DFT results

## Cu₂In₂TeS₃ (space group C2)
r2SCAN+rVV10 results
net magnetization: 0.00 Bohr magnetons per atom